[rev-vdW-DF2] Cd3PbSe2S2 [P1, no. 1], ordered, space group P1, 50% unlike pairs (remark: doubtful: it includes the strain energy of another functional's geometry): configurational energy relative to the ordered Cm structure containing 64% unlike pairs = 9.428 meV/atom